Simulation summary

HSE06+SOC gives In0.125Al0.6875Ga0.1875N/GaN on GaN(0001) a conduction band lineup (GaN measured from In0.125Al0.6875Ga0.1875N) of -0.347 eV and a theoretical band gap Eg of GaN of 3.22 eV.
r2SCAN+rVV10 with HSE06 band edges predicts that P42/nmc HfO2(001) on Ibam Ba2ZnBi2(010) has a valence band lineup (HfO2 measured from Ba2ZnBi2) of -4.89 eV and a conduction band lineup (HfO2 measured from Ba2ZnBi2) of 1.38 eV.
r2SCAN+rVV10 gives a film of BeTe (110) on SrTiO3 (110), coincidence cell 2 a work of interfacial separation of 1.05 J m-2, a shortest nearest-neighbor distance across the interface of 1.53 angstrom and an interfacial dipole shift of 1.17 eV.
r2SCAN+rVV10 with HSE06 band edges predicts that CsF (100) covered by AlInAs2 (001) [zincblende (100)] has a valence band lineup (AlInAs2 measured from CsF) of 4.34 eV and a conduction band lineup (AlInAs2 measured from CsF) of -1.60 eV.
r2SCAN+rVV10 gives a film of PtSb (10-10) on Cu2S (100) (remark: this method failed a lab check: work of separation) a work of interfacial separation of 0.762 J m-2.
r2SCAN+rVV10 gives a film of Pt (111) on Ca3PN (100), coincidence cell 3 a shortest nearest-neighbor distance across the interface of 2.26 angstrom and an interfacial dipole shift of 2.32 eV.
r2SCAN meta-GGA gives ReW on top of a-HfO2 (remark: a learned potential made the glass; this method failed a lab check: effective work function on HfO₂) an eWF of 3.91 eV.
r2SCAN+rVV10 predicts that R-3m Sb2Te3(0001) on C2/c Nb2O5(100) has a work of interfacial separation of 0.294 J m-2, a shortest nearest-neighbor distance across the interface of 3.14 angstrom and an interfacial dipole shift of -0.227 eV.
r2SCAN+rVV10 with HSE06 band edges predicts that W (110)/rock salt-type NaCl (001) has a Schottky barrier Φn of 2.67 eV.
a dielectric-dependent hybrid+SOC gives the interface of CaHfO3 with Bi0.5Y0.5ScO3, coherently strained to (001)-oriented Bi0.5Y0.5ScO3 a valence band lineup (CaHfO3 measured from Bi0.5Y0.5ScO3) of -1.37 eV, a theoretical band gap Eg of CaHfO3 of 6.70 eV and a theoretical band gap Eg of Bi0.5Y0.5ScO3 of 4.20 eV.
r2SCAN+rVV10 predicts that a film of BeP2 (11-1) on cubic C (100) has a shortest nearest-neighbor distance across the interface of 1.74 angstrom.
r2SCAN+rVV10 gives a film of NdPt2 (110) on cubic CdSe (110) a shortest nearest-neighbor distance across the interface of 2.53 angstrom and an interfacial dipole shift of -0.682 eV.
r2SCAN meta-GGA gives the tetragonal MnNi7As2 (102) surface (I4/mmm) a surface energy of 1.60 J m-2.
r2SCAN+rVV10 gives a film of GaAs (110) on AgGaS2 (101) a work of interfacial separation of 0.649 J m-2, a shortest nearest-neighbor distance across the interface of 2.29 angstrom and an interfacial dipole shift of -0.500 eV.
r2SCAN meta-GGA gives hexagonal zirconium monoxide (P-62m) a work of adhesion at the interface with Al(001) calculated with the r2SCAN functional of 1.96 J m-2.
r2SCAN+rVV10 gives hexagonal ordered Hf0.25Ti0.75 (P63/mmc) (partner: Cu(111)) a DFT (r2SCAN+rVV10) work of adhesion to the copper (111) surface of 3.62 J m-2, a wetting ratio Wad/2γ with Cu(111) (r²SCAN+rVV10) of 0.973 and a γ_int with Cu(111) (r²SCAN+rVV10) of 0.58 J m-2.
r2SCAN+rVV10 with HSE06 band edges predicts that 4H SiC (11-20) covered by SnWO4 (010) has a valence band lineup (SnWO4 measured from SiC) of 0.636 eV and a conduction band lineup (SnWO4 measured from SiC) of -0.727 eV.
r2SCAN+rVV10 gives a film of As2Se3 (010) on TmNiSb (110) a work of interfacial separation of 1.26 J m-2, a shortest nearest-neighbor distance across the interface of 2.33 angstrom and an interfacial dipole shift of 0.875 eV.
r2SCAN+rVV10 with HSE06 band edges predicts that an AlOCl/PtSe2 heterobilayer (remark: this method failed a lab check: barrier for holes) has a valence band lineup (PtSe2 measured from AlOCl) of 3.06 eV.
r2SCAN+rVV10 gives P42/mnm IrO2(100) on Pnma NdRhO3(100) (remark: this method failed a lab check: work of separation) a work of interfacial separation of 3.44 J m-2.
r2SCAN+rVV10 with HSE06 band edges predicts that Fm-3m PaN(111) on R-3m NaRhO2(0001) (remark: this method failed a lab check: a barrier's change between two metals on one substrate) has a Schottky barrier Φn of 2.09 eV and a Schottky barrier Φp of 1.16 eV.
r2SCAN+rVV10 gives P-6m2 MoP(10-10) on Fd-3m Si(111) (remark: this method failed a lab check: work of separation) a work of interfacial separation of 2.44 J m-2.
r2SCAN+rVV10 with HSE06 band edges predicts that P63/mmc Li3P(0001) on P42/mmc PtS(100) has a valence band lineup (Li3P measured from PtS) of 0.277 eV and a conduction band lineup (Li3P measured from PtS) of -0.00500 eV.
r2SCAN+rVV10 predicts that a film of V3Sn (111) on MgB2 (10-10) has a work of interfacial separation of 5.91 J m-2, a shortest nearest-neighbor distance across the interface of 2.19 angstrom and a work function of V3Sn minus that of MgB2 of -1.13 eV.
r2SCAN+rVV10 with HSE06 band edges gives C2/m NbTe2(10-1) on C2221 Y3TaO7(010), fit 2 (remark: this method failed a lab check: a barrier's change between two metals on one substrate) a Schottky barrier Φn of 2.14 eV and a Schottky barrier Φp of 2.93 eV.
r2SCAN+rVV10 with HSE06 band edges predicts that P63/mmc Mg(10-11) on P31c Ge3N4(10-10) (remark: this method failed a lab check: a barrier's change between two metals on one substrate) has a Schottky barrier Φn of 1.12 eV and a Schottky barrier Φp of 2.70 eV.
r2SCAN+rVV10 with HSE06 band edges predicts that CuGaSe2 (101) covered by NdSF (001) (remark: 4f levels left out) has a valence band lineup (NdSF measured from CuGaSe2) of -1.56 eV and a conduction band lineup (NdSF measured from CuGaSe2) of -0.874 eV.
r2SCAN+rVV10 gives P42/mnm TaO2(100) on Pnma LaBO3(100), fit 4 (remark: this method failed a lab check: work of separation) a work of interfacial separation of 1.45 J m-2.
r2SCAN+rVV10 with HSE06 band edges gives Pbcn BiVO4(001) on P63/mmc AgAlO2(11-20) a valence band lineup (BiVO4 measured from AgAlO2) of -0.271 eV and a conduction band lineup (BiVO4 measured from AgAlO2) of 0.403 eV.
r2SCAN+rVV10 with HSE06 band edges gives YCuS2 (100) covered by GaAs (100) a valence band lineup (GaAs measured from YCuS2) of 1.52 eV and a conduction band lineup (GaAs measured from YCuS2) of 0.173 eV.
r2SCAN+rVV10 with HSE06 band edges predicts that B6O (01-12) covered by NaN3 (01-12) has a valence band lineup (NaN3 measured from B6O) of -1.81 eV and a conduction band lineup (NaN3 measured from B6O) of 0.624 eV.
r2SCAN+rVV10 with HSE06 band edges predicts that F-43m ScPdSb(110) on Fd-3m Si(110) has a valence band lineup (ScPdSb measured from Si) of 0.597 eV and a conduction band lineup (ScPdSb measured from Si) of -0.119 eV.